compound	space group	case	method	remark	result
WTe2	-	Bi substituting for W in a sheet, under -0.75% of biaxial strain in its plane, 14.3% Bi	DFT-HSE06	doubtful	net spin moment of the cell 0.500 μB; largest spin moment on one atom 0.056 μB
TaNbO5	P2/m	neutral O vacancy (site 6 of 6), 28-atom cell	DFT-PBE	doubtful: the moment doesn't fit the electron count, so bands are partly filled on this k-mesh	net spin moment of the cell 0.667 μB; largest spin moment on one atom 0.304 μB
Al2B3N5	R3m	Si substituting for Al (site 2 of 2), 1 in 8	DFT-PBEsol	doubtful	net spin moment of the cell 0.455 μB; largest spin moment on one atom 0.006 μB
ordered MoS1.5Se0.5	P3m1	Sb_Se, substituted fraction x = 1/4	PBE+D3(BJ)	doubtful: the moment doesn't fit the electron count, so bands are partly filled on this k-mesh	net spin moment of the cell 0.573 μB; largest spin moment on one atom 0.069 μB
ordered Hf0.5Ti0.5Cl4	P2	Se_Cl (site 4 of 4), substituted fraction x = 1/24	PBE+D3(BJ)	-	net spin moment of the cell 1 μB; largest spin moment on one atom 0.472 μB
ordered W0.75Mo0.25S2	P-6m2	Ta_W (site 1 of 2), x_Ta = 11.1%	PBE+D3(BJ)	doubtful	net spin moment of the cell 0.230 μB; largest spin moment on one atom 0.048 μB
BiLi7O6	R3	Cl_O (5-fold site), substituted fraction x = 1/12	DFT-PBE	-	net spin moment of the cell 0.988 μB; largest spin moment on one atom 0.177 μB
MgCa3LiB3N6	R-3m	O_N, substituted fraction x = 1/12	DFT-PBEsol	-	net spin moment of the cell 0.926 μB; largest spin moment on one atom 0.059 μB
BN	P-6m2	C substituting for N (site 2 of 2), 1 in 18	DFT-PBEsol	-	net spin moment of the cell 1 μB; largest spin moment on one atom 0.176 μB
Ge7Si5	P3m1	As_Ge (site 6 of 7), x_As = 3.57%	DFT-PBE	doubtful	net spin moment of the cell 0.438 μB; largest spin moment on one atom 0.008 μB
Ni8CoFe3	Pmmm	Al_Ni (site 2 of 5), x_Al = 12.5%	vdW-DF-cx	doubtful	net spin moment of the cell 13.27 μB
ordered AlP0.75As0.25	Cm	neutral V_As, 32 atoms per supercell	mBJ	-	net spin moment of the cell 1 μB; largest spin moment on one atom 0.045 μB